tetragonal intermetallic CaPd₂Zn₂ (I4/mmm, No. 139) | PBEsol | formation enthalpy -0.5 eV atom⁻¹
rhombohedral chlorine (R3̄m, No. 166) | B3LYP | calculated smallest valence-to-conduction band gap at the same k-point 3.867 eV
tetragonal intermetallic CoAg₅ (P4/mmm, No. 123) | HSE06 | volume 17 Å3/atom
rhombohedral Pb₂CdSnTe₄ (lead cadmium tin telluride) (R3̄m, No. 166) | PET-OMat-S (machine-learned potential) | minimum optical phonon frequency ω_min at the Γ point (imaginary modes negative) 19.63 cm-1